crystal	system	functional	remark	Si-F distance at the transition state (a bond that the reaction forms) [Å]	fluorine–nitrogen separation in the transition state for the bond that breaks [Å]	lower bound on the magnitude of the TS imaginary frequency [cm-1]
4H-SiC(0001) with a single hydrogen atom chemisorbed on each first-layer Si atom	etch step (*C)3Si• + NF3(g) → (*C)3SiF + NF2(g) (the dangling bond taking F from NF3), in-plane cell area of 0.98 nm²	r2SCAN+rVV10	on the hexagonally stacked one of this polytype's two terraces	2.71	1.49	253